DFT results

* Pd2CuIn4 (R-3m): HSEsol theoretical band gap Eg 0.00 eV
* In₄Al₃As₂Sb₅ (No. 8), Sn_Al center (next to 4 Sb), 1 of 9 replaced: AM05 (remark: doubtful: it includes the strain energy of another functional's geometry) energy of substitution 0.64 eV
* Mg₂RuH₄ (No. 63), Rh_Ru center, 1 of 8 replaced: SCAN+rVV10 (remark: doubtful: it includes the strain energy of another functional's geometry) energy of substitution 0.49 eV
* ordered Sn₀.₂₅Ge₀.₇₅(100) surface (No. 5), slab thickness 4.2 Å, H-passivated: HISS (remark: doubtful: this k-mesh is coarse for a metal) E_vac − E_VBM 5.46 eV
* Ta₂Co (No. 140), Fe_Co center, 1 of 8 replaced: r2SCAN lattice parameter a 6.071 angstrom, unit-cell edge length c 4.985 angstrom, average distance from the dopant site to its 10 nearest neighbors 2.573 angstrom, ΔV/V (per-atom volumes) 0.118 %
* CsY₂F₇ (No. 65), neutral Va_F center (site 1 of 3), supercell of 40 atoms: N12 theoretical maximum gap around the Fermi energy 5.891 eV, theoretical energy gap between occupied and unoccupied states 0.000 eV
* CaAu₂In₂(100) surface (No. 139), film 4.3 angstroms in thickness: PBEsol workfunction 4.02 eV
* RuGeSi(001) surface (No. 129), film 16.1 angstroms in thickness: vdW-DF2 (remark: doubtful: it includes the strain energy of another functional's geometry) surface energy 0.46 J/m^2
* SnGeSe₃ (No. 162), nanosheet, 1-layer: rev-vdW-DF2 workfunction 5.37 eV
* Ta3W3Mo (Cm), neutral Ta vacancy (site 3 of 3), 28-atom cell, from the pure elements: PET-OMAD-S (machine-learned potential) defect formation enthalpy ΔHf 3.76 eV
* V4Mo3 (R-3m), Mn substituting for V (site 1 of 2), 1 in 16: HSE06 mean density of states in a window of roughly ±0.4 eV centred on EF 0.627 states/eV per atom
* ordered Cd₀.₇₅Hg₀.₂₅S (No. 115), Sb_S center (next to 4 Cd), 1 of 16 replaced: r2SCAN+D3(BJ) energy of substitution 2.85 eV
* NiHfAs₂(100) surface (No. 129), film 3.8 angstroms in thickness: LDA mean density of states in a window of roughly ±0.2 eV centred on EF 0.680 states/eV per atom
* Ag₈Ga(100) surface (No. 139), film 8.5 angstroms in thickness: PBEsol workfunction 4.38 eV
* ScGeSe₃ (No. 36): HSE06 (remark: doubtful: it includes the strain energy of another functional's geometry) ΔEf -1.01 eV atom⁻¹
* Sr6PdNi (P-31c), Pt substituting for Pd, 1 in 4: SevenNet-0 (machine-learned potential) energy of substitution -0.71 eV
* RuPdGa₂ (No. 225), neutral Ga_Pd center, supercell of 32 atoms: vdW-DF mean density of states in a window of roughly ±0.4 eV centred on EF 0.507 states/eV per atom
* Ga5As3Te3 (Pmm2), neutral Te vacancy (3-fold site), 66-atom cell: LDA mean density of states in a window of roughly ±0.4 eV centred on EF 0.110 states/eV per atom
* Sr5Sn3 (Fmmm), neutral Sn interstitial, 32-atom cell, Sn-rich: r2SCAN defect formation enthalpy ΔHf 0.41 eV
* trigonal BaSi₂ (No. 164): SCAN mean density of states in a window of roughly ±0.4 eV centred on EF 0.278 states/eV per atom
* MnSn₂ (No. 140), Nb_Mn center, 1 of 8 replaced: HSE06 (remark: doubtful: it includes the strain energy of another functional's geometry) energy of substitution -0.41 eV
* NbCoGe(112̄0) surface (No. 186), film 4.0 angstroms in thickness: r2SCAN workfunction 4.54 eV
* AcZnAsO(100) surface (No. 129), film 4.1 angstroms in thickness: PBEsol surface energy 0.84 J/m^2
* Ti₂In (No. 194): PBEsol volume per atom 17.9 Å^3/atom